First-principles data

According to vdW-DF-C09, the (101̄0) surface plane of hexagonal Mg₃Ir₂PtIn₃ (P6̄2m) (d_slab = 19.7 Å) (remark: doubtful: it includes the strain energy of another functional's geometry) has a surface energy of 1.5 J/m². According to PBEsol+D3(BJ), the (110) surface plane of tetragonal Ga₂PSb (I4̄2d) (d_slab = 16.3 Å) (remark: doubtful: the result may owe much to the strain of another method's geometry) has a calculated E_gap of 0.8 eV. At the BEEF-vdW level, S_P in chalcopyrite CdGeP₂ (1 in every 16 substituted) (remark: doubtful: it includes the strain energy of another functional's geometry) shows an energy of substitution of 0.1 eV. At the N12-SX level, the (100) surface plane of tetragonal LaZnPO (P4/nmm) (d_slab = 8.0 Å) shows a valence band maximum below the vacuum level of 4.1 eV. According to r2SCAN+SOC, In substituting for Au in TiAu4 (C2/m) (1 in 24) (remark: doubtful: the average over energy may be far from the value at the Fermi level itself, and can even change the other way) has a D(E) averaged from about 0.4 eV below to about 0.4 eV above EF of 0.703 states/eV per atom. At the SevenNet-0 (machine-learned potential) level, rhombohedral LaY₂Ga₆ (R3̄m) shows an arithmetic mean of the Voigt and Reuss shear moduli of 19.59 GPa, a VRH-averaged elastic modulus E of 53.90 GPa, a maximum zone-centre vibrational frequency of the computational cell of 251.6 cm^-1, an energy of mixing ΔE_mix (reference states: LaGa₂ and YGa₂, both in space group P6/mmm) of 6.013 meV/atom, a Poisson's ratio (Hill) of 0.376 and a longitudinal sound velocity vl (polycrystalline) of 4.009 km/s. According to HSE, chalcopyrite ZnSiP2 (I-42d) has a volume per atom of 19 Å^3/atom. At the HSE03 level, the (100) surface plane of tetragonal FrLiHgSe₂ (I4̄m2) (d_slab = 4.4 Å) shows a valence band maximum below the vacuum level of 5.2 eV. At the GGA-PBEsol level, the (101) surface plane of tetragonal Nb₄VGe₃ (I4/mcm) (d_slab = 11.2 Å) shows a calculated E_gap of 0.0 eV. According to WC, monoclinic Mg₂Au₃Ag₂Hg₂ (Cm) has a D(E) averaged from about 0.4 eV below to about 0.4 eV above EF of 0.255 states/eV per atom. At the GGA-PBEsol level, Mn substituting for Ti in Ti3Zn3N (Fd-3m) (1 in 12) shows a D(E) averaged from about 0.4 eV below to about 0.4 eV above EF of 0.650 states/eV per atom, a spin polarization ratio near the Fermi energy of -0.56 %, a total spin moment ms of the cell of 0.748 μB and a largest single-site spin moment (m_max) of 1.503 μB. At the mBEEF level, the (110) surface plane of tetragonal HfZr₃N₄ (P4/mmm) (d_slab = 11.4 Å) (remark: doubtful) shows a D(E) averaged from about 0.2 eV below to about 0.2 eV above EF of 0.305 states/eV per atom.